First-principles data

DFT (r2SCAN) predicts that Nb on Si's site in diamond cubic Si (Fd-3m) (charge -1, 2 unpaired electrons) has a niobium–silicon distance for the 4 closest silicon neighbors of 2.50 angstrom and a Nb–Si stretching force constant for the 4 nearest Si neighbors of 9.1 eV/Å².
hybrid DFT (HSE06) predicts that a substitutional Nb impurity at the C site (Nb(C)) in 4H-silicon carbide (4H polytype, Nb displaced from the quasi-cubic C site, q = +1) (remark: from a small supercell, whose images affect the defect strongly) has an interatomic distance between Nb and the 4th nearest of the silicon atoms neighboring it or its starting position of 2.65 angstrom and a longitudinal spring constant between niobium and its 4th nearest silicon atom among the neighbors of its relaxed and initial positions of 5.4 eV/Å².